Within HSE, a fluorine atom occupying an oxygen lattice site in monoclinic HfO2 (O site surrounded by 3 Hf atoms averaging 2.08 Å away, m_tot(q = 0) = 1 μB, m_tot(q = -1) = 0 μB) (remark: such values missed their lab check) is found to have a relaxation energy in charge state 0, from the equilibrium geometry of charge state -1 of 0.79 eV, a Huang–Rhys factor in charge state 0, starting from the geometry of charge state -1 of 22, a ħω_eff, charge state q = 0, along the 0/-1 configuration coordinate of 27 meV and a ħω_eff, charge state q = -1, along the 0/-1 configuration coordinate of 26 meV.